Simulation summary

## uncovered amorphous Al2O3 surface, one impact of a neutral 15 eV Ar atom, perpendicular incidence, impact site 0.1 Å from the centre of the largest hollow among the top atoms, path missing O (1.6 Å below the top) by 0.60 Å and Al (1.7 Å below the top) by 1.78 Å, slab temperature 0 K
r²SCAN molecular dynamics results
remark: one trajectory, not a mean; a learned potential made the glass
E_kin of the remaining atoms at the final time step (252 fs): 4.11 eV
ΔPE at the last time step (252 fs): 4.57 eV
energy dissipated by the damping representing the surrounding solid by the end of the 252 fs run: 3.99 eV

## bare TiN(100), one impact of a neutral 50 eV Ar atom, incident at 55° from the normal, on a line that passes 1.00 Å from N at the top and 0.68 Å from Ti 0.2 Å below the top, slab at 0 K
r²SCAN molecular dynamics results
remark: one trajectory, not a mean
E_kin of the remaining atoms at the final time step (347 fs): 6.15 eV
ΔPE at the last time step (347 fs): 6.08 eV
energy dissipated by the damping representing the surrounding solid by the end of the 347 fs run: 12.20 eV